DFT results

When SbB3O6 (C2) (wavelength: 546) is calculated with HSE06 with independent particles, at 546 nm, the HSE06 refractive index at 546 nm (for photon energies below the direct gap) is 1.81 and the 546 nm birefringence with the HSE06 hybrid functional (if the photon energy is less than the direct gap) is 0.160.
We ran DFT (r2SCAN) on α-strontium metasilicate(100) and found that its E_vac − E_VBM (semilocal DFT) is 5.85 eV and its CBM depth below vacuum (semi-local functional) is 0.52 eV.
We ran r2SCAN+rVV10 on tetraindium triselenide (Pnnm) and found that its crystal elongation from the Wulff construction is 1.24, its flatness of the minimum-surface-energy crystal shape is 1.11, its Wulff area fraction of the main facet family is 23 %, its Wulff-averaged surface energy is 0.477 J m⁻², its formation energy of a 5-nanometer particle is -0.445 eV atom⁻¹ and its equilibrium crystal shape (ECS) sphericity Ψ is 0.93.
When Hf3Sr2O8(100) (C2/m) is calculated with DFT (r2SCAN), the ionisation energy is 3.65 eV.